DFT results

La2Mn2CGa2 (space group No. 12); PET-OMat-S (machine-learned potential); formation energy from the elements: -0.35 eV/atom
MoTaS4 (space group No. 59); HSE06+D3(BJ); formation energy from the elements: -1.17 eV/atom